Computed values

## SbTeSe in C2/m, no. 12
HSE results
remark: doubtful
hole conductivity effective mass (directional harmonic mean): 0.350 m0

## Mg$_3$MnN$_3$ in Cmcm, no. 63, C substitutional on N (6-fold site), 1 out of 12
HSE results
lattice constant a: 7.799 Å
b: 9.629 Å
lattice parameter c: 4.321 Å
mean shortest interatomic distance from the doping site: 1.672 Å
relative change in mean atomic volume: 0.619 %

## CoSn$_4$ in I4$_1$/acd, no. 142, (110) surface plane, 4.3 Å slab
HSE results
calculated electronic band gap: 0.00 eV

## PtCu3 in Pm-3m, V substituting for Pt, 1 in 8
LDA results
average DOS within approximately ±0.4 eV of the Fermi level: 0.494 states/eV per atom
near-E$_F$ spin polarization: 14.06 %
largest on-site spin moment: 1.861 μ_B